Computed values

1. Sn4Ge3Si3 (space group Imm2), Al substituting for Sn (next to 2 Si and 2 Sn), 12.5% Al: DFT (PBE) density of states within about 0.4 eV of the Fermi energy 0.112 states/eV per atom
2. tetragonal RhO2 (rhodium dioxide) (space group P42/mnm), Al dopant on a Rh site (Al_Rh), 1 in every 8 substituted: DFT (PBE) density of states within about 0.4 eV of the Fermi energy 0.545 states/eV per atom
3. trigonal CGe2Si3 (space group P3m1), Sb dopant on a Ge site (Sb_Ge) (site 1 of 2), 1 in every 8 substituted: DFT (PBE) density of states within about 0.4 eV of the Fermi energy 0.162 states/eV per atom
4. trigonal Pt3S2Se4 (space group P3m1), neutral S vacancy (V_S) (site 1 of 2), supercell of 36 atoms: DFT (r2SCAN) density of states within about 0.4 eV of the Fermi energy 0.224 states/eV per atom
5. trigonal Hf6O (space group P-31c): DFT (r2SCAN) density of states within about 0.4 eV of the Fermi energy 0.515 states/eV per atom
6. Co3NiSi8 (space group Cmmm), neutral Si vacancy (next to 2 Co and 2 Ni), 24-atom cell: DFT (PBEsol) density of states within about 0.4 eV of the Fermi energy 0.383 states/eV per atom
7. hexagonal MoSe4Ta (space group P-6m2), Sb dopant on a Ta site (Sb_Ta), 1 in every 4 substituted: LAK density of states within about 0.4 eV of the Fermi energy 0.201 states/eV per atom
8. Ta3HfMn2Sb2 (space group Pm): DFT (PBEsol) density of states within about 0.4 eV of the Fermi energy 0.705 states/eV per atom, spin polarization near the Fermi level 3.58 %, highest spin moment of any atom 1.920 Bohr magnetons
9. trigonal Mo3N4W (space group P-3m1), O dopant on a N site (O_N) (next to 6 Mo), doped with 6.25% oxygen: DFT-LDA density of states within about 0.4 eV of the Fermi energy 0.430 states/eV per atom
10. trigonal As3In6PSb2 (space group P3m1), Hg dopant on an In site (Hg_In) (site 1 of 6), doped with 16.7% mercury: DFT (PBEsol) density of states within about 0.4 eV of the Fermi energy 0.507 states/eV per atom
11. C14 Al2Hf: DFT (PBE) density of states within about 0.4 eV of the Fermi energy 0.360 states/eV per atom
12. zinc-blende GeSn: DFT (PBEsol) density of states within about 0.4 eV of the Fermi energy 0.085 states/eV per atom